Simulation summary

With r2SCAN+rVV10, we obtain for initially bare RuAl(110), after adsorbing 16.0 Cl per nm² (1.00 nm² cell) (remark: a rebuilt layer, which a real surface needn't reach; from a provisional projection; r2SCAN+rVV10's magnetism here may be an artefact) a baseline mean ICOHP per surviving Ru–Al back bond, prior to modification, surface Ru that goes on to bond 2 added Cl of -1.92 eV and an average Ru-Al back-bond ICOHP after surface modification (unbroken bonds, surface Ru with 2 added Cl) of -1.69 eV.